Calculated properties

When PbHg3Te4 [I-42m] is calculated with HSE06, the computed energy gap is 0.86 eV.

We ran PBEsol on VCr2MgB4 [Pmmm, no. 47] and found that its computed energy gap is 0.00 eV.

We ran SCAN on TiNi4Au [F-43m, no. 216] and found that its computed energy gap is 0.00 eV.

We ran r²SCAN+D3(BJ) on sulfurous oxychloride (SOCl2) [P21/c, no. 14] and found that its computed energy gap is 3.95 eV.